Within rSCAN, zinc-blende BN (remark: doubtful: it includes the strain energy of another functional's geometry) is found to have an E − E(P63/mmc) of 67.11 meV per atom.

Within PET-OMat-S (machine-learned potential), C (space group Fd-3m) (remark: doubtful: it includes the strain energy of another functional's geometry) is found to have an E − E(P63/mmc) of 94.81 meV per atom.